HSE06 ΔSCF on r2SCAN geometries predicts that Sr incorporated on the Hf sublattice next to Nb incorporated on the Hf sublattice in monoclinic HfO2 (charge -1, atom: Nb with 7 O at 1.87 to 2.29 Å, part of the defect) (remark: such values missed their lab check, which had only other elements) has a ΔEB(Nb 3d) relative to Nb_Hf (q = +1) of -0.67 eV. PBEsol ΔSCF on r2SCAN geometries gives P incorporated on the S sublattice next to Nb incorporated on the Mo sublattice in molybdenite (MoS2) (space group P63/mmc, No. 194) (2H polytype, at the measured lattice, charge 0, atom: Nb with 5 S at 2.44 to 2.45 Å and 1 P at 2.46 Å, part of the defect) (remark: such values missed their lab check, which had only other elements) a ΔEB(Nb 3d) relative to Nb_Mo (q = -1) of 0.03 eV.